Task: estimate the r2SCAN+rVV10 result for the point defect W<sub>Sb</sub> in stibnite diantimony trisulfide [Pnma, #62] (at the 4c position, 5 × S at ⟨d⟩ = 2.70 Å).
Answer: minimum W–S interatomic distance in charge state +3 2.27 Å, distance of the W atom from the lattice site, charge +3 0.38 Å, minimum W–S interatomic distance in charge state +2 2.37 Å, distance of the W atom from the lattice site, charge +2 0.31 Å, minimum W–S interatomic distance in charge state +1 2.40 Å and distance of the W atom from the lattice site, charge +1 0.28 Å